Calculated properties

| Formula | System | Method | Remark | Result |
|---|---|---|---|---|
| HfI4 adsorbed on hydroxylated α-Al2O3(0001), with 15.3 bridging OH per nm² | coverage 0.73 per nm², intact | r2SCAN+rVV10 | - | E$_{def}$(surface) 2.00 eV; adsorbate preparation energy 3.81 eV; adsorbate-slab interaction energy, excluding deformation energies -8.60 eV; nonlocal vdW term of the adsorption energy -0.81 eV; change in zero-point energy upon adsorption 0.02 eV; highest harmonic ν̃ of the adsorbate 166 cm⁻¹ |
| acetone adsorbed on bare CoSi2(111), ending in a Si-Co-Si trilayer | molecular adsorbate, areal density 0.91 nm⁻² | r2SCAN+rVV10 | a bond of the surface opens | E$_{def}$(surface) 1.22 eV; adsorbate preparation energy 2.75 eV; adsorbate-slab interaction energy, excluding deformation energies -5.22 eV; nonlocal vdW term of the adsorption energy -0.27 eV |
| SiH$_{2}$Cl$_{2}$ on pristine freestanding graphene | molecular adsorbate, areal density 0.77 nm⁻² | r2SCAN+rVV10 | - | E$_{def}$(surface) 0.00 eV; adsorbate preparation energy 0.00 eV; adsorbate-slab interaction energy, excluding deformation energies -0.33 eV; nonlocal vdW term of the adsorption energy -0.21 eV; change in zero-point energy upon adsorption 0.01 eV; highest harmonic ν̃ of the adsorbate 2279 cm⁻¹ |
| Hf(OtBu)4 adsorbed on bare Cu(111) | coverage 0.67 per nm², intact | r2SCAN+rVV10 | - | E$_{def}$(surface) 0.25 eV; adsorbate preparation energy 2.20 eV; adsorbate-slab interaction energy, excluding deformation energies -4.02 eV; nonlocal vdW term of the adsorption energy -1.57 eV |
| HCHO adsorbed on the clean W(110) surface | molecular adsorbate, areal density 0.88 nm⁻² | r2SCAN+rVV10 | - | E$_{def}$(surface) 0.18 eV; adsorbate preparation energy 2.84 eV; adsorbate-slab interaction energy, excluding deformation energies -5.85 eV; nonlocal vdW term of the adsorption energy -0.27 eV; change in zero-point energy upon adsorption 0.04 eV; highest harmonic ν̃ of the adsorbate 3038 cm⁻¹ |
| SiMe3(NEt2) adsorbed on Co(0001), with a full layer of H in fcc hollows | molecular adsorbate, areal density 1.19 nm⁻² | r2SCAN+rVV10 | - | E$_{def}$(surface) 0.01 eV; adsorbate preparation energy 0.01 eV; adsorbate-slab interaction energy, excluding deformation energies -0.66 eV; nonlocal vdW term of the adsorption energy -0.56 eV |
| Ta(NtBu)(NEt2)3 adsorbed on Si(100)-(2×1), with one OH and one H on each dimer, and every OH on the same side of the row | molecular adsorbate, areal density 0.42 nm⁻² | r2SCAN+rVV10 | at best metastable, as a reacted form is lower in r2SCAN+rVV10 | E$_{def}$(surface) 0.26 eV; adsorbate preparation energy 0.13 eV; adsorbate-slab interaction energy, excluding deformation energies -1.46 eV; nonlocal vdW term of the adsorption energy -0.80 eV |
| Pt(MeCp)Me3 adsorbed on Ru(0001), with a full layer of H in fcc hollows | molecular adsorbate, areal density 0.99 nm⁻² | r2SCAN+rVV10 | - | E$_{def}$(surface) 0.00 eV; adsorbate preparation energy 0.01 eV; adsorbate-slab interaction energy, excluding deformation energies -0.74 eV; nonlocal vdW term of the adsorption energy -0.55 eV |
| adsorbed CH$_{4}$ on amorphous HfO$_{2}$ at an OH coverage of 6.7 groups per nm² | molecular adsorbate, areal density 0.84 nm⁻² | r2SCAN+rVV10 | one small patch, and a learned potential made the glass | E$_{def}$(surface) 0.00 eV; adsorbate preparation energy 0.00 eV; adsorbate-slab interaction energy, excluding deformation energies -0.29 eV; nonlocal vdW term of the adsorption energy -0.17 eV; change in zero-point energy upon adsorption 0.03 eV; highest harmonic ν̃ of the adsorbate 3135 cm⁻¹ |
| atomic F adsorbed on bare NiSi(010), in the setting Pnma, whose b is the shortest axis | coverage of 0.89 × 10¹⁴ cm⁻² | r2SCAN+rVV10 | the thin slab distorts; the surface is metastable, as it has a lower form | E$_{def}$(surface) 0.06 eV; adsorbate-slab interaction energy, excluding deformation energies -5.63 eV; nonlocal vdW term of the adsorption energy -0.06 eV; change in zero-point energy upon adsorption 0.06 eV; highest harmonic ν̃ of the adsorbate 836 cm⁻¹ |
| SiCl$_{4}$ adsorbed on an amorphous Si$_{3}$N$_{4}$ surface carrying 4.3 F and 4.3 NH per nm² | molecular adsorbate, areal density 0.86 nm⁻² | r2SCAN+rVV10 | one small patch, and a learned potential made the glass; the surface is metastable, as it has a lower form | E$_{def}$(surface) 0.00 eV; adsorbate preparation energy 0.00 eV; adsorbate-slab interaction energy, excluding deformation energies -0.47 eV; nonlocal vdW term of the adsorption energy -0.34 eV; change in zero-point energy upon adsorption 0.01 eV; highest harmonic ν̃ of the adsorbate 618 cm⁻¹ |
| TiCl4 adsorbed on Mo(110), with half a layer of O in threefold hollows (2×1) | coverage 0.89 per nm², intact | r2SCAN+rVV10 | partly dissociated, with a bond stretched by over 18%; at best metastable, as a reacted form is lower in r2SCAN+rVV10 | E$_{def}$(surface) 0.62 eV; adsorbate preparation energy 2.11 eV; adsorbate-slab interaction energy, excluding deformation energies -4.83 eV; nonlocal vdW term of the adsorption energy -0.69 eV; change in zero-point energy upon adsorption 0.01 eV; highest harmonic ν̃ of the adsorbate 464 cm⁻¹ |
| HF on fluorinated wurtzite ZnO(10$\bar{1}$0), surface F density 11.9 × 10¹⁴ cm⁻² | molecular adsorbate, areal density 0.75 nm⁻² | r2SCAN+rVV10 | the surface is metastable, as it has a lower form; at best metastable, as a reacted form is lower in r2SCAN+rVV10 | E$_{def}$(surface) 0.32 eV; adsorbate preparation energy 0.06 eV; adsorbate-slab interaction energy, excluding deformation energies -0.99 eV; nonlocal vdW term of the adsorption energy -0.12 eV; change in zero-point energy upon adsorption 0.08 eV; highest harmonic ν̃ of the adsorbate 3156 cm⁻¹ |
| AlEt3 adsorbed on bare Ti(0001) | coverage 0.84 per nm², intact | r2SCAN+rVV10 | the slab's magnetism is unchecked; the slab's magnetism is probably much exaggerated; at best metastable, as a reacted form is lower in r2SCAN+rVV10 | E$_{def}$(surface) 0.53 eV; adsorbate preparation energy 2.98 eV; adsorbate-slab interaction energy, excluding deformation energies -5.88 eV; nonlocal vdW term of the adsorption energy -0.70 eV |
| HF adsorbed on GaAs(100)-(2×2), ending in As dimers with one H each | molecular adsorbate, areal density 0.78 nm⁻² | r2SCAN+rVV10 | - | E$_{def}$(surface) 0.01 eV; adsorbate preparation energy 0.01 eV; adsorbate-slab interaction energy, excluding deformation energies -0.34 eV; nonlocal vdW term of the adsorption energy -0.08 eV; change in zero-point energy upon adsorption 0.04 eV; highest harmonic ν̃ of the adsorbate 3687 cm⁻¹ |
| B$_{2}$H$_{6}$ on H-terminated Si$_{0.5}$Ge$_{0.5}$(100)-(2×1), with one H per dimer atom | molecular adsorbate, areal density 0.82 nm⁻² | r2SCAN+rVV10 | one random arrangement of the alloy | E$_{def}$(surface) 0.00 eV; adsorbate preparation energy 0.00 eV; adsorbate-slab interaction energy, excluding deformation energies -0.20 eV; nonlocal vdW term of the adsorption energy -0.15 eV |